With HSE06 ΔSCF on r2SCAN+rVV10 geometries, we obtain for a Si atom (in H7NSi3; bonded to 3 H and N) of reacted trisilylamine (split into H7NSi3 (on N) and 2 × H (on Ga)) on clean GaN(10-10) surface (adsorption density 1.01 nm⁻²) (remark: not checked against measurements; other products may be lower) a Si 2p3/2 BE shift from the gas-phase SiH<sub>3</sub>(NSi<sub>2</sub>H<sub>6</sub>) value for Si with bonds to 3 H and N of -0.62 eV. With HSE06 ΔSCF on r2SCAN+rVV10 geometries, we obtain for a Si atom (bonded to 4 Cl, and to 2 N of the surface) of intact adsorbed SiCl4 on NH<sub>2</sub>/NH-terminated β-Si<sub>3</sub>N<sub>4</sub>(10-10) with 4.5 NH<sub>2</sub> nm⁻² and 4.5 NH nm⁻² (adsorption density 0.76 nm⁻²) (remark: not checked against measurements) a ΔBE(Si 2p3/2) vs. gas-phase SiCl<sub>4</sub> (reference Si bonded to 4 Cl) of -3.29 eV. Calculations on a Si atom (bonded to C and 3 Cl, and to O of the surface) of intact adsorbed SiMeCl3 on a-HfO<sub>2</sub> (6.7 OH/nm²) (adsorption density 0.84 nm⁻²) with r2SCAN ΔSCF on r2SCAN+rVV10 geometries (remark: not checked against measurements; one small patch, and a learned potential made the glass; at best metastable, as a reacted form is lower; a bond of the surface opens) yield a core-level Si 2p3/2 binding-energy shift (relative to Si bonded to C and 3 Cl in gaseous SiMeCl3) of -1.96 eV, an initial-state part of the Si 2p3/2 shift (relative to Si bonded to C and 3 Cl in gaseous SiMeCl3) of -0.75 eV and a final-state (screening) part of the Si 2p3/2 shift (relative to Si bonded to C and 3 Cl in gaseous SiMeCl3) of -1.21 eV. Calculations on a Si atom (bonded to 3 C and Cl) of intact adsorbed SiMe3Cl on bare zinc-blende ZnS(110) (adsorption density 0.82 nm⁻²) with r2SCAN ΔSCF on r2SCAN+rVV10 geometries (remark: not checked against measurements) yield a Si 2p3/2 core-level shift with respect to Si bound to 3 C and Cl in gaseous trimethylchlorosilane of 0.00 eV, a ΔBE_initial(Si 2p3/2) vs. Si bonded to 3 C and Cl in gas-phase SiMe3Cl of 1.16 eV and a ΔE<sub>FS</sub>(Si 2p3/2) relative to Si bonded to 3 C and Cl in gaseous SiMe3Cl of -1.16 eV. Calculations on a Si atom (bonded to 2 Cl, and to O of the surface) of intact adsorbed SiCl2 on low-cristobalite SiO<sub>2</sub> (101) facet carrying trimethylsilyloxy groups at 2.4/nm² and OH at 2.4/nm² (adsorption density 0.61 nm⁻²) with HSE06 ΔSCF on r2SCAN+rVV10 geometries (remark: not checked against measurements; one of several forms of this termination; at best metastable, as a reacted form is lower) yield a ΔBE(Si 2p3/2) vs. gas-phase SiCl<sub>2</sub> (reference Si bonded to 2 Cl) of -2.29 eV. With PBEsol ΔSCF on r2SCAN+rVV10 geometries, we obtain for a Si atom (in SiH3; bonded to 3 H, and to As of the surface) of the adsorbed product of the step SiH3(NiPr2) → SiH3* + NiPr2* on clean GaAs(110) surface (adsorption density 0.74 nm⁻²) (remark: not checked against measurements; the product may have lower forms) a Si 2p3/2 BE shift from the gas-phase SiH<sub>3</sub>(NiPr<sub>2</sub>) value for Si with bonds to 3 H and N of -1.04 eV. With HSE06 ΔSCF on r2SCAN+rVV10 geometries, we obtain for a Si atom (bonded to N and 3 C) of intact adsorbed SiMe3(NMe2) on clean (101)-oriented anatase-type TiO<sub>2</sub> surface (adsorption density 0.86 nm⁻²) (remark: not checked against measurements) a Si 2p3/2 binding energy shift with respect to Si bound to one N and 3 C in gaseous (dimethylamino)trimethylsilane of 0.32 eV. With r2SCAN ΔSCF on r2SCAN+rVV10 geometries, we obtain for a Si atom (bonded to 4 F, and to 2 O of the surface) of intact adsorbed SiF4 on OH-terminated m-ZrO<sub>2</sub>(-111) (4.5 bridging OH nm⁻²) (adsorption density 0.75 nm⁻²) (remark: not checked against measurements; a bond of the surface opens) a ΔBE(Si 2p3/2) vs. gas-phase SiF<sub>4</sub> (reference Si bonded to 4 F) of -3.91 eV, an initial-state contribution to the Si 2p3/2 core-level shift relative to Si bonded to 4 F in gas-phase SiF<sub>4</sub> of -1.60 eV and a final-state term of ΔBE(Si 2p3/2) vs. gas-phase SiF<sub>4</sub> (reference Si bonded to 4 F) of -2.31 eV. With PBEsol ΔSCF on r2SCAN+rVV10 geometries, we obtain for a Si atom (in C3H9Si; bonded to 3 C, and to O of the surface) of reacted SiHMe3 (split into C3H9Si (on O) and H (on Zn)) on hydroxylated (0001) surface of wurtzite ZnO with 5.6 bridging OH groups per nm² (adsorption density 0.92 nm⁻²) (remark: not checked against measurements; the slab has an unscreened polarization field; other products may be lower) a core-level Si 2p3/2 binding-energy shift (relative to Si bonded to H and 3 C in gaseous SiHMe3) of -2.49 eV. Calculations on a Si atom (in Cl3Si; bonded to 3 Cl, and to 3 W of the surface) of the adsorbed product of the step SiCl4 → SiCl3* + Cl* on bare W(110) (coverage 0.88 per nm²) with PBEsol ΔSCF on r2SCAN+rVV10 geometries (remark: not checked against measurements; the product may have lower forms) yield a Si 2p3/2 BE shift from Si with 4 bonded Cl neighbors in SiCl<sub>4</sub> vapor (WF of the adsorbate-free surface added) of -3.77 eV. With r2SCAN ΔSCF on r2SCAN+rVV10 geometries, we obtain for a Si atom (in a molecule with no bond to the surface; bonded to O and 3 C) of intact adsorbed SiMe3(OEt) on Si(100)-(2×1):H,OH with one of each on every dimer and all OH along the same edge of the row (adsorption density 0.85 nm⁻²) (remark: not checked against measurements; the surface is metastable, as it has a lower form) a core-level Si 2p3/2 binding-energy shift (relative to Si bonded to O and 3 C in gaseous SiMe3(OEt)) of 0.00 eV, an initial-state part of the Si 2p3/2 shift (relative to Si bonded to O and 3 C in gaseous SiMe3(OEt)) of 1.02 eV and a final-state (screening) part of the Si 2p3/2 shift (relative to Si bonded to O and 3 C in gaseous SiMe3(OEt)) of -1.02 eV. Calculations on a Si atom (bonded to N and 3 C) of intact adsorbed SiMe3(NMe2) on bare h-La<sub>2</sub>O<sub>3</sub>(0001) (adsorption density 0.83 nm⁻²) with PBEsol ΔSCF on r2SCAN+rVV10 geometries (remark: not checked against measurements; a little less sure, as it converged slowly) yield a Si 2p3/2 binding energy shift with respect to Si bound to one N and 3 C in gaseous (dimethylamino)trimethylsilane of -0.35 eV. Calculations on a Si atom (in C3H9Si; bonded to 3 C, and to Rh of the surface) of the adsorbed product of the step SiMe3(NMe2) → SiMe3* + NMe2* on pristine rhodium (111) substrate (adsorption density 1.01 nm⁻²) with r2SCAN ΔSCF on r2SCAN+rVV10 geometries (remark: not checked against measurements; the product may have lower forms) yield a core-level Si 2p3/2 binding-energy shift (relative to Si bonded to N and 3 C in gaseous SiMe3(NMe2), after adding the adsorbate-free surface's work function) of -1.67 eV, an initial-state part of the Si 2p3/2 shift (relative to Si bonded to N and 3 C in gaseous SiMe3(NMe2), after adding the adsorbate-free surface's work function) of 0.96 eV and a final-state (screening) part of the Si 2p3/2 shift (relative to Si bonded to N and 3 C in gaseous SiMe3(NMe2), after adding the adsorbate-free surface's work function) of -2.63 eV. With PBEsol ΔSCF on r2SCAN+rVV10 geometries, we obtain for a Si atom (bonded to N and 3 C) of intact adsorbed SiMe3(NMe2) on pristine copper (100) substrate (adsorption density 0.99 nm⁻²) (remark: not checked against measurements; the hole is probably overscreened in this small cell) a core-level Si 2p3/2 binding-energy shift (relative to Si bonded to N and 3 C in gaseous SiMe3(NMe2), after adding the adsorbate-free surface's work function) of -0.08 eV. With PBEsol ΔSCF on r2SCAN+rVV10 geometries, we obtain for a Si atom (bonded to 2 H and 2 N, and to 2 Mo of the surface) of intact adsorbed SiH2(NMe2)2 on bare Mo(110) (coverage 0.89 per nm²) (remark: not checked against measurements) a core-level Si 2p3/2 binding-energy shift (relative to Si bonded to 2 H and 2 N in gaseous SiH2(NMe2)2, after adding the adsorbate-free surface's work function) of -1.00 eV. With PBEsol ΔSCF on r2SCAN+rVV10 geometries, we obtain for a Si atom (in C3H9Si; bonded to 3 C, and to Si of the surface) of reacted SiMe3(NHSiMe3) (split into C3H9Si (on Si) and C3H10NSi (on Si)) on clean (010) face of orthorhombic NiSi (Pnma, shortest axis b) (adsorption density 0.44 nm⁻²) (remark: not checked against measurements; the thin slab distorts; the surface is metastable, as it has a lower form; other products may be lower) a core-level Si 2p3/2 binding-energy shift (relative to Si bonded to N and 3 C in gaseous SiMe3(NHSiMe3), after adding the adsorbate-free surface's work function) of -1.51 eV. Calculations on a Si atom (bonded to 2 C and 2 Cl) of intact adsorbed SiMe2Cl2 on pristine ruthenium (0001) substrate (adsorption density 0.99 nm⁻²) with r2SCAN ΔSCF on r2SCAN+rVV10 geometries (remark: not checked against measurements; at best metastable, as a reacted form is lower) yield a core-level Si 2p3/2 binding-energy shift (relative to Si bonded to 2 C and 2 Cl in gaseous SiMe2Cl2, after adding the adsorbate-free surface's work function) of -0.69 eV, an initial-state part of the Si 2p3/2 shift (relative to Si bonded to 2 C and 2 Cl in gaseous SiMe2Cl2, after adding the adsorbate-free surface's work function) of 1.68 eV and a final-state (screening) part of the Si 2p3/2 shift (relative to Si bonded to 2 C and 2 Cl in gaseous SiMe2Cl2, after adding the adsorbate-free surface's work function) of -2.37 eV. With PBEsol ΔSCF on r2SCAN+rVV10 geometries, we obtain for a Si atom (in C4H12NSi; bonded to N and 2 C, and to 2 Ta of the surface) of reacted SiMe2(NMe2)2 (split into C4H12NSi (on Ta) and C2H6N (on Ta)) on bare θ-TaN(0001), ending in Ta (coverage 1.12 per nm²) (remark: not checked against measurements; the surface is metastable, as it has a lower form; other products may be lower) a core-level Si 2p3/2 binding-energy shift (relative to Si bonded to 2 N and 2 C in gaseous SiMe2(NMe2)2, after adding the adsorbate-free surface's work function) of -0.46 eV. Calculations on a Si atom (in C4H11NSi; bonded to H and N, and to O and Ir of the surface) of reacted SiH3(NEt2) (split into C4H11NSi (on Ir and O), OH (with O from the slab, with no bond to the surface) and H (on Ir)) on Ir(111), with a quarter layer of O in fcc hollows (2×2) (coverage 0.98 per nm²) with PBEsol ΔSCF on r2SCAN+rVV10 geometries (remark: not checked against measurements; other products may be lower) yield a core-level Si 2p3/2 binding-energy shift (relative to Si bonded to 3 H and N in gaseous SiH3(NEt2), after adding the adsorbate-free surface's work function) of -0.60 eV. With HSE06 ΔSCF on r2SCAN+rVV10 geometries, we obtain for a Si atom (in H2ISi; bonded to 2 H and I, and to As of the surface) of reacted SiH2I2 (split into H2ISi (on As) and I (on In)) on clean In<sub>0.5</sub>Ga<sub>0.5</sub>As(110) surface (adsorption density 0.69 nm⁻²) (remark: not checked against measurements; the alloy is an ordered stand-in; other products may be lower) a Si 2p3/2 binding energy shift with respect to Si bound to 2 H and 2 I atoms in gaseous SiH<sub>2</sub>I<sub>2</sub> of -2.03 eV. Calculations on a Si atom (bonded to H and 3 Cl) of intact adsorbed SiHCl3 on amorphous Al2O3 with 7.2 F per nm² (coverage 0.90 per nm²) with PBEsol ΔSCF on r2SCAN+rVV10 geometries (remark: not checked against measurements; one small patch, and a learned potential made the glass; the surface is metastable, as it has a lower form; at best metastable, as a reacted form is lower) yield a Si 2p3/2 CLS (ref. Si bonded to H and 3 Cl in SiHCl<sub>3</sub> gas) of 0.04 eV.